DFT results

freestanding Hf0.5Zr0.5O2 membrane with (110) faces and 6 cation layers, derived from the tetragonal P42/nmc polymorph, indexed on a 3.6 × 3.6 × 5.2 Å cell, Hf and Zr in alternate planes, at +1.5% biaxial strain, bare, held to its symmetry
functional: r²SCAN+rVV10
remark: not checked against measurements; keeps its phase only while its symmetry is held
in-plane surface stress τ in the direction of the 5.14 Å cell vector (positive in tension): 3.72 N/m
surface stress ⊥ 5.14 Å cell edge (+ tensile, − compressive): 6.38 N/m
unsigned shear surface stress along the cell's 5.14 Å side: 0.01 N/m